According to MACE-MPA-0 (machine-learned potential), Ti4Cr4CN3 (No. 107) has a heat of formation of -1.02 eV atom⁻¹.

At the optB86b-vdW level, D019 WIr3 shows a heat of formation of -0.36 eV atom⁻¹.